{"formula": "interstitial O in a bcc W Σ27 (1 -4 1)/(-11 -4 5) asymmetric GB with 35.4° misorientation", "case": "MLFF-screened site, rank 1 out of 88 counting from the most stable, areal solute concentration 0.78 atoms/nm²", "xc": "RPBE", "remark": "not checked against measurements", "segregation energy from its most stable site in bulk W (negative if bound) [eV]": -2.99}